Simulation summary

We ran PET-MAD-S 1.6 (machine-learned potential) on the (10-11) Ag4Te3 surface [R-3m, rhombohedral] (3.6 Å thick film) and found that its specific surface energy is 0.26 J m-2.
We ran LDA on the (110) ordered Mg0.5Zn0.5O surface [P4/mmm, tetragonal] (4.2 Å thick film) (remark: doubtful: it includes the strain energy of another functional's geometry) and found that its specific surface energy is 1.07 J m-2.
When the (11-20) CuPt-ordered In0.5Al0.5P surface (4.0 Å thick film) is calculated with PET-OMat-S (machine-learned potential), the specific surface energy is 0.55 J m-2.
We ran PBEsol on the (010) SiTi surface [Cmmm, orthorhombic] (8.2 Å thick film) and found that its specific surface energy is 1.41 J m-2.
We ran PET-MAD-S 1.6 (machine-learned potential) on the (0001) hexagonal Na3P surface (13.2 Å thick film) and found that its specific surface energy is 0.38 J m-2.
We ran PET-OMat-S (machine-learned potential) on the (100) Au2CdGe2Na surface [Imm2, orthorhombic] (4.3 Å thick film) and found that its specific surface energy is 0.46 J m-2.
When the (010) AsPSnZn surface [Cc, monoclinic] (4.1 Å thick film) is calculated with PET-OMAD-S (machine-learned potential), the specific surface energy is 0.61 J m-2.
We ran PBEsol on the (11-20) surface of WAlN2 [P3m1] (7.4 Å film) and found that its specific surface energy is 1.53 J m-2.
We ran PBE on the (110) surface of D03 Fe3Co [Fm-3m] (6.0 Å film) and found that its specific surface energy is 2.43 J m-2.
We ran r²SCAN on the (110) vacancy-ordered double perovskite Br6Cs2Pt surface (3.9 Å thick film) and found that its specific surface energy is 0.14 J m-2.
We ran PET-OMAD-S (machine-learned potential) on the (001) Si2Ta surface [Fddd, orthorhombic] (8.7 Å thick film) and found that its specific surface energy is 2.22 J m-2.
When O2Ti (rutile, P42/mnm) is measured, the mean surface energy is 2.2 J/m² (anhydrous surface). We ran PET-MAD-S 1.6 (machine-learned potential) on the (001) O2Ti surface [Pnma, orthorhombic] (18.1 Å thick film) and found that its specific surface energy is 0.84 J m-2.
We ran PET-MAD-S 1.6 (machine-learned potential) on the (001) HNb surface [I4/mmm, tetragonal] (7.9 Å thick film) and found that its specific surface energy is 2.61 J m-2.
We ran PBE on the (100) surface of VCoSi [Pnma] (11.8 Å film) (remark: doubtful: it includes the strain energy of another functional's geometry) and found that its specific surface energy is 3.09 J m-2.
We ran PBE on the (0001) beta-Ge3N4 surface [P6_3/m, hexagonal] (4.6 Å thick film) (remark: doubtful: it includes the strain energy of another functional's geometry) and found that its specific surface energy is 2.01 J m-2.
We ran PBE on the (001) rock-salt FNa surface (9.0 Å thick film) (remark: doubtful: it includes the strain energy of another functional's geometry) and found that its specific surface energy is 0.19 J m-2.
As measured, Ag (Fm-3m) has a mean surface energy of 1.14 J/m². When the (11-20) hcp Ag surface (7.3 Å thick film) is calculated with SCC-DFTB (tight binding), the specific surface energy is 1.24 J m-2.
When the (111) cubic Br6K2Pt surface [Fm-3m, cubic] (17.3 Å thick film) is calculated with PET-MAD-S 1.6 (machine-learned potential), the specific surface energy is 0.08 J m-2.
We ran r²SCAN on the (110) C5W6 surface [C2/m, monoclinic] (4.4 Å thick film) (remark: doubtful: it includes the strain energy of another functional's geometry) and found that its specific surface energy is 2.58 J m-2.
We ran PET-OMAD-S (machine-learned potential) on the (0001) Mo2Nb surface [P-3m1, trigonal] (5.6 Å thick film) and found that its specific surface energy is 3.20 J m-2.
When the (110) AsIn3P2 surface [P4mm, tetragonal] (5.6 Å thick film) is calculated with PBEsol (remark: doubtful: it includes the strain energy of another functional's geometry), the specific surface energy is 0.45 J m-2.
We ran PET-MAD-S 1.6 (machine-learned potential) on the (001) TaW2 surface [Fmmm, orthorhombic] (13.5 Å thick film) and found that its specific surface energy is 3.50 J m-2.
We ran PBE on the (001) SrTe2 surface [Pa-3, cubic] (7.9 Å thick film) and found that its specific surface energy is 0.21 J m-2.
When the (001) orthorhombic NiSiTi surface (14.1 Å thick film) is calculated with PBE, the specific surface energy is 2.61 J m-2.